{"compound": "InGaZnO4 quenched into the amorphous state at 270 K ps⁻¹", "system": "O atom (bonded to 3 In and 1 Ga; 2.87 Å from the defect) at interstitial H (charge -1; as a hydroxyl; nearest metals Ga at 2.2 Å, In at 2.6 Å, In at 2.6 Å, Zn at 2.9 Å and In at 3.4 Å)", "method": "r2SCAN meta-GGA", "remark": "not checked against measurements; a learned potential made the glass; it may ionize in a larger cell; metals trap two of the electrons, and in HSE06 such forms are almost never as stable as charge +1; without the cell's charged background, about 0.2 eV higher per unit of positive charge; with the core hole its sign may differ", "initial-state O 1s core-level shift (CLS) from the mean O binding energy in the defect-free film [eV]": 0.20, "initial-state O 1s core-level binding energy shift relative to the same atom in the defect-free structure [eV]": -0.01}
{"compound": "amorphous In-Zn oxide (In:Zn = 1:3)", "system": "Zn atom (neighbours O at 1.94, 1.98 and 2.04 Å; H at 1.72 Å; nearest metal Zn at 2.60 Å; 1.72 Å from the defect) at interstitial H (charge -1; as H on metal; nearest metals Zn at 1.7 Å, Zn at 1.8 Å, Zn at 2.5 Å, Zn at 2.6 Å and Zn at 3.0 Å)", "method": "r2SCAN meta-GGA", "remark": "such values missed their lab check; a learned potential made the glass; usually not the lowest form at this charge; includes a lasting rearrangement of the glass", "C_Q(⁶⁷Zn) [MHz]": -14.9, "asymmetry parameter of the nuclear quadrupole interaction": 0.80}
{"compound": "C interstitial inside the layer of free-standing monolayer 2H-MoTe2", "method": "HSE06 hybrid DFT", "remark": "the defect holds the carrier little better than the perfect sheet does; such values missed their lab check", "charge-state transition level (0/-) referenced to the VBM [eV]": 1.73, "charge-state transition level (0/-) under the CBM [eV]": -0.16, "Fermi-level position of the 0/-1 charge-state transition, with the vacuum level as zero [eV]": -3.49, "charge-state transition level (-/2-) referenced to the VBM [eV]": 1.76, "charge-state transition level (-/2-) under the CBM [eV]": -0.19, "Fermi-level position of the -1/-2 charge-state transition, with the vacuum level as zero [eV]": -3.45}
{"compound": "C2/m β-Ga2O3 as a free-standing (001) film of 6 cation layers", "system": "indexed on a 12.2 × 3.0 × 5.8 Å cell, in-plane lattice relaxed, with areas as cut, bare", "method": "one-shot HSE06 on r2SCAN+rVV10 orbitals and geometries", "remark": "not checked against measurements; the k-mesh can miss a band edge", "electron affinity (EA) based on the bulk conduction band edge, averaged over the top and bottom surfaces [eV]": 6.45}
{"compound": "initially bare In2O3(111) slab in the bixbyite structure with 5.1 O/nm² removed and 2 Cl added in place of each", "system": "reaction O(surface) + 2 HCl(g) → 2 Cl(surface) + H2O(g), 1.78 nm² cell", "method": "HSE06//r2SCAN+rVV10", "remark": "not checked against measurements; a rebuilt layer, which a real surface needn't reach", "average reaction energy from zero to this coverage [eV]": -1.65, "avg. reaction energy, initial coverage 3.4 nm⁻², final coverage as stated [eV]": -0.94}
{"compound": "non-crystalline SiO2 carrying 4.1 OH per nm² of surface", "system": "C atom (bonded to 3 H and Al; C-Al 1.96 Å; one of 2 alike) of intact adsorbed AlMe3, coverage 0.69 per nm²", "method": "r2SCAN on r2SCAN+rVV10 geometries", "remark": "one small patch, and a learned potential made the glass; the surface is metastable, as it has a lower form; at best metastable, as a reacted form is lower", "Bader charge on C in the ground state [e]": -0.74, "Q_Bader of C (final state, incl. core-hole charge) [e]": -1.36, "Bader electrons gained by the adsorbate upon core-hole creation (overestimates the charge transfer)": 0.05, "range of initial-state C 1s core-level shifts among like atoms (max − min) [eV]": 0.13}
{"compound": "otherwise uncovered silicon (001) surface with 2×1 periodicity", "system": "reaction H* + Cl* → HCl(g) (recombinative desorption) at the two atoms of one dimer (Si-H and Ge-Cl), 2.36 nm² cell", "method": "r2SCAN+rVV10", "remark": "this method missed its lab check on barriers; no saddle was found", "activation energy E_a [eV]": 2.31}
{"compound": "the gas-phase reaction AsH2(NHtBu) → AsH2(NH2) + Me2C=CH2", "method": "PBE0-D3(BJ)", "remark": "not checked against measurements", "one-step enthalpy of the transition state relative to the reactants at 298 K [kJ mol⁻¹]": 266.3, "ΔS^‡ for one step at 298 K, 1 bar [J/(mol K)]": 4}
{"compound": "R3m InGaZnO4 with 25% of the Zn atoms replaced by La (3.1×10²¹ cm⁻³)", "system": "crystal with Ga and Zn in separate layers, periodic array of neutral dopants, at the undoped r2SCAN lattice, no spin-orbit coupling", "method": "HSE06 on r2SCAN geometries", "remark": "not checked against measurements", "E_F − E_CBM of the pure host at equal electron concentration with a homogeneous compensating background charge [eV]": 2.116}
{"compound": "a shorted capacitor of tetragonal (P4mm) PbZr0.5Ti0.5O3 (001) between Cu(001) electrodes", "system": "17 cation planes thick, ending in PbO, ordered alloy, fcc Cu strained to fit the film, single domain", "method": "RPBE on r2SCAN+rVV10 geometries", "remark": "the same calculation in HSE06 missed its lab check; an interface reacted", "electron injection barrier at the electrode from which the polarization points away [eV]": 0.92, "Φ_n (P pointing toward the interface) [eV]": 0.79, "Schottky barrier for holes Φ_Bp (P away from the contact) [eV]": 1.56, "hole barrier height for polarization directed toward the interface [eV]": 1.69}
{"compound": "Ru(0001) (clean surface)", "system": "AlCl3 adsorbed on a full inhibitor layer of butanethiol (bound by BuSH → C4H9S* + ½ H2; 5.7 per nm²), less one molecule per cell,, 1.57 nm² cell", "method": "optB88-vdW//r2SCAN+rVV10", "remark": "not checked against measurements", "E_ads of the molecule (negative = bound) [eV]": -2.13}
{"compound": "Cl substituting for Al at the metastable form of the coincidence interface of NiAl(110) with N-terminated wurtzite AlN(000-1)", "system": "substituting on the most open Al site, one solute atom per 0.93 nm², matched at 8:11 surface cells, rotated by 12.4°, AlN strained by 3.7% and -2.7%", "method": "r2SCAN meta-GGA", "remark": "not checked against measurements; an idealized interface, with no sites tried inside the AlN; the clean interface may be only metastable", "energy change on moving the solute from a substitutional site in bulk NiAl to the segregation site [eV]": -2.44}